r²SCAN predicts that monoclinic V₂NiS₄ [C2/m, #12] has a quadrupole coupling size (V) of 1.86 MHz and a highest NQR line (V) of 0.360 MHz.
r2SCAN+rVV10 predicts that KUOS2 [P21/m] has a quadrupole coupling size (O) of 0.594 MHz and a highest NQR line (O) of 0.178 MHz.
r2SCAN+rVV10 gives rhombohedral LaNa₂CsCl₆ [R3, #146] a quadrupole coupling size (La) of 6.88 MHz and a highest NQR line (La) of 1.47 MHz.
r2SCAN+rVV10 predicts that monoclinic FeMnNiS₃ [P2₁/m, #11] has a quadrupole coupling size (Mn) of 13.3 MHz, a highest NQR line (Mn) of 3.96 MHz, a field gradient Vzz (Fe) of -6.37 ×10²¹ V/m² and a field gradient's asymmetry (Fe) of 0.24.